{"compound": "SiC", "space_group": "P63mc", "system": "recoiling C atom, 4H polytype, on one of the polytype's inequivalent sites, bonded to 4 Si, 192-atom cell at 0 K, kicked along [0.45 0.55 -1 0.12], 26° from pointing at a bonded neighbour, on a line that passes 0.8 Å from the C atom 3.0 Å ahead, one trajectory after a recoil of 51.4 eV", "method": "DFT (r2SCAN)", "remark": "not checked against measurements", "potential energy over the perfect crystal's (at the trajectory's highest frame) [eV]": 41.66}
{"compound": "m-HfO2(001) on a-SiO2", "system": "O atom (bonded to 1 Si at 1.58 Å and 1 Hf at 2.01 Å with an angle of 117°; 3.4 Å from the defect's centre; 0.3 Å into the amorphous SiO2 from the interface) at an O vacancy with 2 Al in place of 2 Hf beside it (charge +2; 1.2 Å into the monoclinic HfO2 from the interface) in a stack", "method": "HSE06 ΔSCF", "remark": "atoms' shifts narrowly missed their lab check; one small model of the interface; atoms move off their sites; includes this model's interface dipole", "core-level O 1s binding-energy shift (relative to the mean line inside the monoclinic HfO2 without the defect) [eV]": 0.57}
{"compound": "amorphous InGaZnO4 with an amorphous SiO2 overlayer (model #2)", "system": "Si atom (bonded to 3 O at 1.62 Å and 1 N at 1.67 Å; bonded to the added N; 3.2 Å into the amorphous SiO2 from the interface) at an O vacancy with added N (charge -1; 1.7 Å into the amorphous SiO2 from the interface) in a stack", "method": "PBEsol ΔSCF on HSE06 geometries", "remark": "atoms' shifts narrowly missed their lab check; one small model of the interface; the frozen core made Si's shifts 12% too large in test molecules", "core-level Si 2p binding-energy shift (relative to the mean line inside the amorphous SiO2 without the defect) [eV]": -1.30, "initial-state part of the Si 2p shift (relative to the mean line inside the amorphous SiO2 without the defect) [eV]": -1.01, "final-state (screening) part of the Si 2p shift (relative to the mean line inside the amorphous SiO2 without the defect) [eV]": -0.29}
{"compound": "the reaction (CH3)2NNH2* → CH3N(CH2)NH2* + H* on Ru(0001) precovered with 1.3 dmpd per nm²", "system": "1.59 nm² cell, dmpd: 2,4-dimethylpentadienyl", "method": "harmonic transition-state theory on RPBE//rev-vdW-DF2", "remark": "any barrier to entering the layer is left out; may be too fast, as any rise to the separated fragments isn't counted", "log10 of the reaction probability per collision from the gas (300 °C, if the layer doesn't block it)": -10.8}